formula & space group & method & result & measured \\
\hline
RbEuBi & P4/nmm, no. 129 & r²SCAN+rVV10 shifted to the HSE06 gap & n$_{∞}$ 2.61; high-frequency relative permittivity 6.80; n(589 nm) 2.66; double refraction at long wavelengths 0.166; birefringence at a wavelength of 589 nm 0.035; direct absorption onset at α = 1 μm⁻¹ 1.30 eV & - \\
Sr$_{2}$AcPaP$_{4}$ & P2/m, no. 10 & r²SCAN+rVV10 shifted to the HSE06 gap & n$_{∞}$ 3.31; high-frequency relative permittivity 11.0; n(589 nm) 3.51; double refraction at long wavelengths 0.289; birefringence at a wavelength of 589 nm 0.699; direct absorption onset at α = 1 μm⁻¹ 1.06 eV & - \\
CsInS$_{2}$ & C2/c, no. 15 & r²SCAN+rVV10 shifted to the HSE06 gap & n$_{∞}$ 2.07; high-frequency relative permittivity 4.30; n(589 nm) 2.16; double refraction at long wavelengths 0.004; birefringence at a wavelength of 589 nm 0.001; reciprocal dispersive power 16 & - \\
C$_{19}$H$_{13}$Cl$_{2}$NO$_{2}$S & P-1, no. 2 & r²SCAN+rVV10 shifted to the HSE06 gap & n$_{∞}$ 1.78; high-frequency relative permittivity 3.18; n(589 nm) 1.82; double refraction at long wavelengths 0.216; birefringence at a wavelength of 589 nm 0.239; reciprocal dispersive power 26 & - \\
Ce$_{2}$Te$_{4}$O$_{11}$ & C2/c, no. 15 & r²SCAN+U shifted to the HSE06 gap & n$_{∞}$ 2.01; high-frequency relative permittivity 4.04; n(589 nm) 2.06; double refraction at long wavelengths 0.197; birefringence at a wavelength of 589 nm 0.214; reciprocal dispersive power 30 & - \\
InTiSbO6 & P-31c & r²SCAN shifted to the HSE06 gap & n$_{∞}$ 2.09; high-frequency relative permittivity 4.35; n(589 nm) 2.14; double refraction at long wavelengths 0.123; birefringence at a wavelength of 589 nm 0.132; reciprocal dispersive power 25 & - \\
Ra2AsCl & R-3m & r²SCAN+rVV10 shifted to the HSE06 gap & n$_{∞}$ 2.37; high-frequency relative permittivity 5.62; n(589 nm) 2.80; double refraction at long wavelengths 0.015; birefringence at a wavelength of 589 nm 0.152; direct absorption onset at α = 1 μm⁻¹ 1.81 eV & - \\
RbPb2YF8 & Pmmm & r²SCAN shifted to the HSE06 gap & n$_{∞}$ 1.65; high-frequency relative permittivity 2.73; n(589 nm) 1.67; double refraction at long wavelengths 0.016; birefringence at a wavelength of 589 nm 0.017; reciprocal dispersive power 46 & - \\
La$_{3}$MgAlSe$_{7}$ & P6$_{3}$, no. 173 & r²SCAN+rVV10 shifted to the HSE06 gap & n$_{∞}$ 2.60; high-frequency relative permittivity 6.78; n(589 nm) 2.79; double refraction at long wavelengths 0.030; birefringence at a wavelength of 589 nm 0.031; reciprocal dispersive power 11 & - \\
BaLaAgSeS$_{2}$ & Cmcm, no. 63 & r²SCAN+rVV10 shifted to the HSE06 gap & n$_{∞}$ 2.43; high-frequency relative permittivity 5.92; n(589 nm) 2.59; double refraction at long wavelengths 0.069; birefringence at a wavelength of 589 nm 0.083; direct absorption onset at α = 1 μm⁻¹ 3.06 eV & - \\
MgSnF4 & Cmc21 & r²SCAN shifted to the HSE06 gap & n$_{∞}$ 1.65; high-frequency relative permittivity 2.73; n(589 nm) 1.68; double refraction at long wavelengths 0.017; birefringence at a wavelength of 589 nm 0.018; reciprocal dispersive power 33 & - \\
Au$_{4}$AtCl$_{3}$ & Cmm2, no. 35 & r²SCAN+rVV10 shifted to the HSE06 gap & n$_{∞}$ 2.45; high-frequency relative permittivity 5.99; n(589 nm) 2.63; double refraction at long wavelengths 0.098; birefringence at a wavelength of 589 nm 0.178; direct absorption onset at α = 1 μm⁻¹ 2.76 eV & - \\
cesium zinc trifluoride & P6$_{3}$/mmc, no. 194 & r²SCAN shifted to the HSE06 gap & n$_{∞}$ 1.49; high-frequency relative permittivity 2.23; n(589 nm) 1.50; double refraction at long wavelengths 0.014; birefringence at a wavelength of 589 nm 0.015; reciprocal dispersive power 88 & - \\
FrK$_{2}$Au$_{3}$Sb$_{2}$ & R-3m, no. 166 & r²SCAN+rVV10 shifted to the HSE06 gap & n$_{∞}$ 3.10; high-frequency relative permittivity 9.61; n(589 nm) 4.48; double refraction at long wavelengths 0.016; birefringence at a wavelength of 589 nm 0.232; direct absorption onset at α = 1 μm⁻¹ 1.53 eV & - \\
RbPd$_{2}$Se$_{3}$ & P-3m1, no. 164 & r²SCAN+rVV10 shifted to the HSE06 gap & n$_{∞}$ 3.20; high-frequency relative permittivity 10.3; n(589 nm) 3.46; double refraction at long wavelengths 0.816; birefringence at a wavelength of 589 nm 0.299; direct absorption onset at α = 1 μm⁻¹ 1.35 eV & - \\
K$_{3}$Ac$_{2}$BiS$_{6}$ & C2/m, no. 12 & r²SCAN+rVV10 shifted to the HSE06 gap & n$_{∞}$ 2.27; high-frequency relative permittivity 5.15; n(589 nm) 2.40; double refraction at long wavelengths 0.129; birefringence at a wavelength of 589 nm 0.163; reciprocal dispersive power 13 & - \\
davidlloydite (Zn$_{3}$(AsO$_{4}$)$_{2}$·4H$_{2}$O) & - & r²SCAN shifted to the HSE06 gap & n$_{∞}$ 1.67; high-frequency relative permittivity 2.78; n(589 nm) 1.68; double refraction at long wavelengths 0.037; birefringence at a wavelength of 589 nm 0.037; reciprocal dispersive power 54 & - \\
Ag$_{2}$InGaO$_{4}$ & P-3m1, no. 164 & r²SCAN shifted to the HSE06 gap & n$_{∞}$ 2.20; high-frequency relative permittivity 4.82; n(589 nm) 2.28; double refraction at long wavelengths 0.082; birefringence at a wavelength of 589 nm 0.107; direct absorption onset at α = 1 μm⁻¹ 3.72 eV & - \\
LiBa$_{2}$As$_{2}$ & C2/m, no. 12 & r²SCAN+rVV10 shifted to the HSE06 gap & n$_{∞}$ 3.02; high-frequency relative permittivity 9.11; n(589 nm) 3.83; double refraction at long wavelengths 0.215; birefringence at a wavelength of 589 nm 0.905; direct absorption onset at α = 1 μm⁻¹ 1.47 eV & - \\
RbK2UBr6 & R3 & r²SCAN+U shifted to the HSE06 gap & n$_{∞}$ 1.66; high-frequency relative permittivity 2.77; n(589 nm) 1.71; double refraction at long wavelengths 0.003; birefringence at a wavelength of 589 nm 0.003; reciprocal dispersive power 19 & - \\
Tl2Dy2ZrSe6 & C2/m & r²SCAN+rVV10 shifted to the HSE06 gap & n$_{∞}$ 2.75; high-frequency relative permittivity 7.58; n(589 nm) 3.20; double refraction at long wavelengths 0.058; birefringence at a wavelength of 589 nm 0.258; direct absorption onset at α = 1 μm⁻¹ 2.20 eV & - \\
magnesium metaborate & Pbcn, no. 60 & r²SCAN shifted to the HSE06 gap & n$_{∞}$ 1.61; high-frequency relative permittivity 2.59; n(589 nm) 1.62; double refraction at long wavelengths 0.091; birefringence at a wavelength of 589 nm 0.094; reciprocal dispersive power 76 & MgB2O4 (phase not stated): refractive index 1.66 (at 589 nm, greatest principal value) \\
C$_{3}$H$_{11}$AlOSi & C2/c, no. 15 & r²SCAN+rVV10 shifted to the HSE06 gap & n$_{∞}$ 1.55; high-frequency relative permittivity 2.40; n(589 nm) 1.57; double refraction at long wavelengths 0.021; birefringence at a wavelength of 589 nm 0.023; reciprocal dispersive power 51 & - \\
AgBiZrS4 & Imma & r²SCAN shifted to the HSE06 gap & n$_{∞}$ 3.00; high-frequency relative permittivity 9.00; n(589 nm) 3.62; double refraction at long wavelengths 0.106; birefringence at a wavelength of 589 nm 0.146; direct absorption onset at α = 1 μm⁻¹ 1.98 eV & - \\